Compound & Case & Theory & Remark & Result \\
\hline
amorphous SiO2 with 4.1 OH per nm² & N atom (in C4H12NSi; bonded to 2 C and Si; accepting an H bond from O) of the adsorbed product of the step O-H* + SiH2(NEt2)2 → O-SiH2(NEt2)* + HNEt2, coverage 0.69 per nm² & r2SCAN ΔSCF on r2SCAN+rVV10 geometries & its lab check passed, but had no case like this; one small patch, and a learned potential made the glass; the surface is metastable, as it has a lower form; the product may have lower forms & N 1s XPS binding energy referred to the vacuum level of the surface before adsorption and calibrated to a single measured peak 404.36 eV \\
β-Si$_{3}$N$_{4}$ (0001) facet functionalized with OH at 6.0/nm² and NH at 6.0/nm² & N atom (in C8H25HfN4; bonded to 2 C and Hf; one of 3 alike) of reacted Hf(NMe2)4 (turned into C8H25HfN4 (with H from the slab, on O)), surface coverage 0.67 nm⁻² & HSE06 ΔSCF on r2SCAN+rVV10 geometries & its lab check passed, but had no case like this; the surface is metastable, as it has a lower form; other products may be lower & N 1s XPS binding energy referred to the vacuum level of the surface before adsorption and calibrated to a single measured peak 402.89 eV; N 1s chemical shift referenced to the substrate's own N 1s line -0.01 eV \\
unpassivated silicon (100) in the p(2×2) tilted-dimer structure & N atom (in C4H13N2Si; bonded to 2 C and Si) of reacted SiH(NMe2)3 (split into C4H13N2Si (on Si) and C2H6N (on Si)), surface coverage 0.85 nm⁻² & PBEsol ΔSCF on r2SCAN+rVV10 geometries & its lab check passed, but had no case like this; other products may be lower & N 1s XPS binding energy referred to the vacuum level of the surface before adsorption and calibrated to a single measured peak 404.27 eV \\
bare C54-TiSi2(001) & N atom (bonded to 2 C, and to Si and Ti of the surface) of intact adsorbed pyridine, coverage 0.64 per nm² & PBEsol ΔSCF on r2SCAN+rVV10 geometries & its lab check passed, but had no case like this; the thin slab distorts; the surface is metastable, as it has a lower form & N 1s binding energy (referenced to the Fermi level, calibrated to one measured line) 398.94 eV \\
clean (10-10)-oriented AlN surface & surface N atom (bonded to 3 Al, and to Mo of the adsorbate; 0.1 Å above the adsorbate-free surface's top heavy atom) beside reacted MoO2Cl2 (split into ClMoO2 (on Al and N) and Cl (on Al)), surface coverage 1.08 nm⁻² & HSE06 ΔSCF on r2SCAN+rVV10 geometries & its lab check passed, but had no case like this; other products may be lower & N 1s XPS binding energy referred to the vacuum level of the surface before adsorption and calibrated to a single measured peak 401.15 eV; N 1s chemical shift referenced to the substrate's own N 1s line 0.03 eV \\
amorphous Al$_{2}$O$_{3}$ with 7.2 OH groups/nm² & N atom (in C12H33HfN4; bonded to H, 2 C and Hf; donating an H bond to O) of reacted Hf(NEtMe)4 (turned into C12H33HfN4 (with H from the slab, on O)), surface coverage 0.45 nm⁻² & PBEsol ΔSCF on r2SCAN+rVV10 geometries & its lab check passed, but had no case like this; one small patch, and a learned potential made the glass; the surface is metastable, as it has a lower form; other products may be lower & N 1s XPS binding energy referred to the vacuum level of the surface before adsorption and calibrated to a single measured peak 404.73 eV \\
hydroxyl-covered hexagonal La$_{2}$O$_{3}$(0001) bearing 10.0 OH groups per square nanometer & N atom (in C6H18HfN3; bonded to 2 C and Hf; accepting an H bond from O; one of 3 alike) of the adsorbed product of the step O-H* + Hf(NMe2)4 → O-Hf(NMe2)3* + HNMe2, surface coverage 0.83 nm⁻² & PBEsol ΔSCF on r2SCAN+rVV10 geometries & its lab check passed, but had no case like this; one of several forms of this termination; the surface is metastable, as it has a lower form; the product may have lower forms; a little less sure, as it converged slowly & N 1s XPS binding energy referred to the vacuum level of the surface before adsorption and calibrated to a single measured peak 401.11 eV \\
amorphous InGaZnO$_{4}$ with 6.9 OH groups/nm² & N atom (bonded to 3 Si; accepting an H bond from O) of intact adsorbed trisilylamine, surface coverage 0.86 nm⁻² & PBEsol ΔSCF on r2SCAN+rVV10 geometries & its lab check passed, but had no case like this; one small patch, and a learned potential made the glass; the surface is metastable, as it has a lower form; at best metastable, as a reacted form is lower & N 1s XPS binding energy referred to the vacuum level of the surface before adsorption and calibrated to a single measured peak 402.28 eV \\